First-principles data

Compound	Space group	Case	Theory	Remark	Result
Ca2ZrSnPN3	Pm	-	MS-PBEl	-	density of states within about 0.2 eV of the Fermi level 0.034 states/eV per atom
Zr<sub>3</sub>NbAl<sub>2</sub>C<sub>2</sub>	No. 187	-	MACE-MPA-0 (machine-learned potential)	-	formation energy -0.65 eV per atom
SnGe<sub>6</sub>Se<sub>3</sub>S<sub>2</sub>Te<sub>2</sub>	No. 44	at 1 GPa	SOGGA11	doubtful: it relaxed to a cell whose proportions differ from the given one's by over 8%	volume 21.7 Å³ per atom
Hg<sub>3</sub>Zn<sub>4</sub>Te<sub>7</sub>	No. 8	-	HSE06	-	volume 31.5 Å³ per atom
K<sub>2</sub>Li<sub>2</sub>HfS<sub>4</sub>	No. 12	+2.25% shear strain between [010] and [001]	PBEsol	doubtful	mean electron effective mass 0.48 electron masses
Y<sub>3</sub>PdZn<sub>2</sub>	No. 123	-1.2% uniaxial strain along [001]	LDA	-	density of states within about 0.2 eV of the Fermi level 0.689 states/eV per atom
C<sub>2</sub>Cl<sub>16</sub>Si<sub>6</sub>	No. 2	-	PET-MAD-S 1.6+D3(BJ) (machine-learned potential)	-	lowest optical phonon at the zone centre (negative if imaginary) 30.97 cm⁻¹
BaMgZnGa2	C2	-	r2SCAN	-	volume 23.7 Å³ per atom